First-principles data

| Crystal | Symmetry | System | Method | Remark | Substitution energy [eV] |
|---|---|---|---|---|---|
| orthorhombic B5N4As | Imm2 | Ge incorporated on the B sublattice (GeB) (next to 3 N), 1 in 25 | HSE06 | doubtful: the cell isn't fully relaxed | 5.8 |
| monoclinic HfZrS3Te | P2/m | Nb incorporated on the Hf sublattice (NbHf) (4-fold site), 1 in 4 | PET-OMat-S+D3(BJ) (machine-learned potential) | - | 1.8 |
| Cu2CrS4 | - | Au substituting for Cu in a sheet, 1 in 8 | PBEsol | - | 1.0 |
| monoclinic In4Ga3P3As4 | Cm | Sn incorporated on the In sublattice (SnIn) (next to 3 As and 1 P), 1 in 12 | r²SCAN+D3(BJ)-ATM | doubtful | 1.0 |
| AlB2-type TiB2 | P6/mmm | Sr substituting for Ti, 1 in 8 | PBEsol | - | 7.0 |
| orthorhombic Cu2InGaO4 | Imm2 | P incorporated on the O sublattice (PO) (site 4 of 4), 1 in 16 | r2SCAN | - | 5.2 |
| monoclinic Nb2Pt3 | C2/m | Fe incorporated on the Pt sublattice (FePt) (next to 8 Nb and 4 Pt), 1 in 21 | HSE06 | - | 3.0 |
| monoclinic Cd3Zn3S2Se4 | Cm | Al incorporated on the Zn sublattice (AlZn) (site 2 of 3), 1 in 9 | r²SCAN+SOC | doubtful: it includes the strain energy of another functional's geometry | 0.8 |
| orthorhombic Sr2AuAg3Al4 | C222 | In incorporated on the Al sublattice (InAl) (site 2 of 3), 1 in 12 | SevenNet-0 (machine-learned potential) | - | -0.1 |
| tetragonal Sc2ZnGa | P4/mmm | Sn incorporated on the Ga sublattice (SnGa), 1 in 8 | r²SCAN+SOC | doubtful: it includes the strain energy of another functional's geometry | 0.2 |
| orthorhombic KNaS | Pnma | I incorporated on the S sublattice (IS), 1 in 8 | SOGGA | - | 1.4 |
| tetragonal Mg5PtZn4 | P4/mmm | Al incorporated on the Mg sublattice (AlMg) (next to 6 Mg and 8 Zn), 1 in 20 | PBEsol | - | 0.2 |